Computed values

Task: estimate the r²SCAN+rVV10 result for amorphous 83HfO2·9TiO2·8ZrO2 (remark: a learned potential made the glass).
Answer: density 8.63 g cm⁻³